Be2SeS [I-42d] | r2SCAN+SOC | valence-band spin-orbit splitting ΔSO: 0.28 eV | spin-splitting energy ΔE (VB): 0.00 meV | conduction-band spin splitting: 0.00 meV
SnTaO3 [C2] | DFT (r2SCAN) | Pugh's ratio B/G: 1.92 | longitudinal wave velocity: 4.19 km/s | shear wave velocity: 2.32 km/s | Debye velocity: 2.58 km/s | Debye temperature TD: 301 K | minimum lattice thermal conductivity κ_min: 0.75 W/m-K